DFT (r2SCAN) run on orthorhombic Fe3Ni2Pd (Cmmm, orthorhombic) finished: elastic stiffness C11 = 232 GPa, elastic stiffness C12 = 173 GPa, elastic stiffness C13 = 148 GPa, elastic stiffness C22 = 231 GPa, elastic stiffness C23 = 149 GPa, elastic stiffness C33 = 289 GPa
DFT (r2SCAN) run on trigonal Zr3TiAs2P2 (P3m1, trigonal) finished: elastic stiffness C11 = 211 GPa, elastic stiffness C12 = 86.7 GPa, elastic stiffness C13 = 94.5 GPa, elastic stiffness C33 = 244 GPa, elastic stiffness C44 = 123 GPa, elastic stiffness C14 = 3.8 GPa
r2SCAN+rVV10 run on monoclinic BAsO3 (P2_1/c, monoclinic) finished: elastic stiffness C46 = -16.1 GPa
r2SCAN+rVV10 run on trigonal W3MoTe2Se2S4 (P3m1, trigonal) finished: elastic stiffness C11 = 203 GPa, elastic stiffness C12 = 51.7 GPa, elastic stiffness C13 = 11.2 GPa, elastic stiffness C33 = 50.7 GPa, elastic stiffness C44 = 15.8 GPa, elastic stiffness C14 = -0.2 GPa
DFT (r2SCAN) run on Ba2CaAg6 (P6/mmm) finished: elastic stiffness C11 = 76.7 GPa, elastic stiffness C12 = 45.4 GPa, elastic stiffness C13 = 25.7 GPa, elastic stiffness C33 = 37.6 GPa, elastic stiffness C44 = 16.5 GPa
DFT (r2SCAN) run on monoclinic Ag2Cr2SiS6 (C2/m, monoclinic) finished: elastic stiffness C46 = 2.6 GPa
DFT (r2SCAN) run on orthorhombic LaPd2Ga (Pnma, orthorhombic) finished: elastic stiffness C44 = 31.6 GPa, elastic stiffness C55 = 41.8 GPa, elastic stiffness C66 = 28.5 GPa
DFT (r2SCAN) run on Zn2TeF8 (C2/m) finished: elastic stiffness C44 = 23.8 GPa, elastic stiffness C55 = 15.4 GPa, elastic stiffness C66 = 16.9 GPa, elastic stiffness C15 = -19.4 GPa, elastic stiffness C25 = 0.5 GPa, elastic stiffness C35 = -4.0 GPa
DFT (r2SCAN) run on triclinic Tm4(Te4O10)(SO4)4 (P-1, triclinic) finished: elastic stiffness C44 = 17.1 GPa, elastic stiffness C55 = 23.7 GPa, elastic stiffness C66 = 38.0 GPa, elastic stiffness C14 = -4.1 GPa, elastic stiffness C15 = -1.2 GPa, elastic stiffness C16 = 15.0 GPa
DFT (r2SCAN) run on Zr3NiGe3 (C2/m) finished: elastic stiffness C44 = 117 GPa, elastic stiffness C55 = 68.4 GPa, elastic stiffness C66 = 83.1 GPa, elastic stiffness C15 = -5.7 GPa, elastic stiffness C25 = 10.5 GPa, elastic stiffness C35 = 7.0 GPa
DFT (r2SCAN) run on SrLa3Cu4O10 (Pm) finished: elastic stiffness C46 = -1.0 GPa
DFT (r2SCAN) run on monoclinic Sr2IrZn2 (C2/m, monoclinic) finished: elastic stiffness C46 = 2.2 GPa